Simulation summary

bcc Mo symmetric tilt Σ9 (221)/[1-10] GB with O solute (lowest-energy interstitial site, one solute atom per 0.89 nm²) was studied in r²SCAN (remark: this method missed its lab check), where its segregation energy from an interstitial site in bulk Mo (negative if bound) equals -2.85 eV.